DFT results

| crystal | symmetry | case | method | remark | isotropic hf interaction constant a of ⁶⁹Ga [MHz] | anisotropic part (A∥ − a_iso)/2 of the ⁶⁹Ga hyperfine interaction [MHz] |
|---|---|---|---|---|---|---|
| wurtzite GaN | P63mc | B on Ga's site next to Zn on Ga's site, charge 0, spin 1/2, about C1 symmetry, nucleus: Ga with 4 N at 1.94 to 1.96 Å, 3.5 Å from the atom with the most spin | DD-PBE0 on HSE06 geometries | the isotropic part lacks core polarization | -10.5 | 0.48 |